DFT results

r²SCAN predicts that CaNi$_{2}$As$_{2}$ (P4/nmm, no. 129) (remark: doubtful: the k-mesh, or the interpolation on it, may be too coarse) has a DOS within ~0.2 eV of E$_{F}$ of 0.592 states/eV per atom.

vdW-DF-C09 gives Hf2Pt3Si4 (P-3m1) a DOS within ~0.2 eV of E$_{F}$ of 0.360 states/eV per atom.

HSE predicts that ErV$_{2}$ (P6/mmm, no. 191) (remark: doubtful) has a DOS within ~0.2 eV of E$_{F}$ of 0.532 states/eV per atom.

GGA-PBEsol predicts that Cr$_{2}$TiW$_{2}$N$_{5}$ (P3m1, no. 156) has a DOS within ~0.2 eV of E$_{F}$ of 0.571 states/eV per atom, a spin polarization near the Fermi level of 0.31 % and a max. atomic spin moment m$_{s}$ of 0.365 μB.

r2SCAN+rVV10 gives La2CoNiC (P4/mmm, tetragonal) a DOS within ~0.2 eV of E$_{F}$ of 0.543 states/eV per atom.

LDA (VWN) predicts that Cr$_{4}$BC (I422, no. 97) (-0.8% equibiaxial strain in (001)) has a DOS within ~0.2 eV of E$_{F}$ of 0.865 states/eV per atom.

vdW-DF-cx predicts that Cu$_{2}$InGa$_{4}$ (C2/m, no. 12) (-1.5% equibiaxial strain in (100)) has a DOS within ~0.2 eV of E$_{F}$ of 0.325 states/eV per atom.

GGA-PBEsol gives ZrNbMn$_{2}$Ge$_{2}$ (P4mm, no. 99) (with the lattice vectors of ZrNbV$_{2}$Ge$_{2}$) a DOS within ~0.2 eV of E$_{F}$ of 0.634 states/eV per atom, a spin polarization near the Fermi level of 7.62 % and a max. atomic spin moment m$_{s}$ of 2.192 μB.

HSE gives Pd$_{6}$AuCu (P4/mmm, no. 123) ([001] axis strained uniaxially by -1.2%) (remark: doubtful) a DOS within ~0.2 eV of E$_{F}$ of 0.753 states/eV per atom.

HSE predicts that cubic Laves phase PuNi$_{2}$ (remark: doubtful) has a DOS within ~0.2 eV of E$_{F}$ of 0.660 states/eV per atom, a spin polarization near the Fermi level of 80.31 % and a max. atomic spin moment m$_{s}$ of 5.145 μB.

OFR2 predicts that Ge7C (Pmm2) (+3% biaxial strain in the (010) plane, other dimensions held) has a DOS within ~0.2 eV of E$_{F}$ of 0.073 states/eV per atom.

GGA-PBEsol gives Re$_{5}$Si (Cmmm, no. 65) (with the lattice vectors of Re$_{5}$Ga) a DOS within ~0.2 eV of E$_{F}$ of 1.028 states/eV per atom.

optB88-vdW gives NbZrSTe$_{3}$ (P3m1, no. 156) (with the lattice vectors of NbPtSTe$_{3}$) a DOS within ~0.2 eV of E$_{F}$ of 0.767 states/eV per atom.

vdW-DF3-opt2 gives γ-Nb4N3 (I4/mmm) a DOS within ~0.2 eV of E$_{F}$ of 0.404 states/eV per atom.

TPSS gives MnRh$_{2}$Ga (I4/mmm, no. 139) (with the lattice vectors of VRh$_{2}$Ga) a DOS within ~0.2 eV of E$_{F}$ of 0.864 states/eV per atom, an average v$_{F}$ of 3.029 10⁵ m/s, a spin polarization near the Fermi level of 57.13 % and a max. atomic spin moment m$_{s}$ of 3.185 μB.

r²SCAN gives MgIn$_{2}$GeN$_{4}$ (Pmm2, no. 25) (with the lattice vectors of MgIn$_{2}$SnN$_{4}$) a DOS within ~0.2 eV of E$_{F}$ of 0.060 states/eV per atom.

r²SCAN predicts that TaWGe (P$\bar{6}$2m, no. 189) has a DOS within ~0.2 eV of E$_{F}$ of 0.302 states/eV per atom.

TPSS gives Mg$_{2}$Ir$_{3}$Ga (R$\bar{3}$m, no. 166) a DOS within ~0.2 eV of E$_{F}$ of 0.889 states/eV per atom.

optB88-vdW predicts that VNi$_{3}$Se$_{4}$ (P$\bar{4}$2m, no. 111) has a DOS within ~0.2 eV of E$_{F}$ of 1.056 states/eV per atom.

HSE gives CrSi2-type WAl$_{2}$ (6 GPa) a DOS within ~0.2 eV of E$_{F}$ of 0.528 states/eV per atom.

r2SCAN+rVV10 predicts that Mo$_{2}$IrCo (P4/mmm, no. 123) has a DOS within ~0.2 eV of E$_{F}$ of 0.525 states/eV per atom and an average v$_{F}$ of 6.119 10⁵ m/s.

r2SCAN+rVV10 gives Ti$_{2}$Sb$_{2}$TeSe (Imm2, no. 44) (1.5 GPa) a DOS within ~0.2 eV of E$_{F}$ of 0.190 states/eV per atom.

GGA-PBEsol gives In3GaAs3P (P4/mmm) a DOS within ~0.2 eV of E$_{F}$ of 0.537 states/eV per atom.

GGA-PBEsol predicts that BaIr2BAs (I4mm) has a DOS within ~0.2 eV of E$_{F}$ of 0.275 states/eV per atom.